| Compound | System | Functional | Remark | Trap charge state in equilibrium with EF at Ev of 4H-SiC [e] | Thermodynamically stable charge state with the Fermi level at the 4H-SiC CBM [e] |
|---|---|---|---|---|---|
| interstitial O near SiO2 on the (0001) and (000-1) faces of 4H-SiC | Si-face 4H-SiC(0001)/SiO2 interface 1, 4.6 Å on the 4H-SiC side, 1 C + 1 Si coordination for charge 0, 3 Si coordination for charge -2 | r2SCAN | one site in one model; shallow levels aren't counted | 0.00 | -2 |